[PBEsol] Ni2NH (P-4m2) (remark: doubtful): density of states within about 0.2 eV of the Fermi level = 0.239 states/eV per atom
[PBE] AlGaIn2O6 (P-6m2), ε_[0001] = -0.8%, uniaxial: calculated smallest direct gap = 1.948 eV